Simulation summary

Calculations on a 2D slab of PdMnTe2 (R3m, #160) (3 layers) with r²SCAN+rVV10 yield a cleavage energy of 0.42 J/m2.
Calculations on the (010) surface of BaRu2Ge2 (Fddd) (13.1 Å film) with PET-OMat-S (machine-learned potential) yield a surface energy of 1.27 J/m2.
With r2SCAN, we obtain for neutral V_{O} in PtFr5PoO2 (P4/mmm, #123) (36-atom cell, from the pure elements) a defect formation enthalpy ΔHf of 3.45 eV.
Calculations on a (100)-oriented Ag5Pt7 surface (P2/m, #10) (17.8 Å film) with HSE06 yield a calculated band gap of 0.00 eV.
Calculations on a neutral Mg vacancy (site 1 of 2) in Mg4AgIn5 (P4/mmm) (40-atom cell) with r²SCAN+D3(BJ)-ATM yield a near-Fermi-level density of states (DOS, window half-width ≈ 0.4 eV) of 0.373 states/eV per atom.
Calculations on Li_{Ag} (site 4 of 4) in Al3Ag5Sr2 (C222, #21) (1 in 15) with PBEsol yield an energy of substitution of 0.13 eV.
With optB88-vdW, we obtain for a (11-20)-oriented Zn2MgO3 surface (P-3m1, #164) (9.0 Å film) a valence band maximum below the vacuum level of 5.03 eV.
Calculations on CdPSe2S (C2/m, #12) with HSE06+D3 yield a calculated smallest valence-to-conduction band gap at the same k-point of 2.820 eV.
With PBEsol, we obtain for SnZn2HgS4 (P-42m) a near-Fermi-level density of states (DOS, window half-width ≈ 0.4 eV) of 0.105 states/eV per atom and a maximum phonon frequency at Γ (simulation cell) of 287.7 1/cm.
Calculations on TiNi5Cu2 (I4/mmm) with r²SCAN+rVV10 yield a calculated band gap of 0.00 eV.
With r²SCAN+D4, we obtain for a (001)-oriented pyrite LiO2 surface (7.2 Å film) (remark: doubtful: the cells may be in different spin or electronic states, so their differences needn't come from the stated change) a surface energy of 0.10 J/m2.
Calculations on a film with its surfaces parallel to the (11-20) planes of PdScSi (about 11 Å thick (on the ordered crystal's own axes)) with PBEsol yield a near-Fermi-level density of states (DOS, window half-width ≈ 0.2 eV) of 0.536 states/eV per atom.